Compound, Theory, Remark, Conduction-band offset (Bi2GeO5 minus BaSrTi2O6) [eV]
orthorhombic Bi2GeO5(100)/tetragonal BaSrTi2O6(110) [perovskite (100)] interface, r²SCAN+rVV10 with HSE06 band edges, this method missed its lab check, -0.32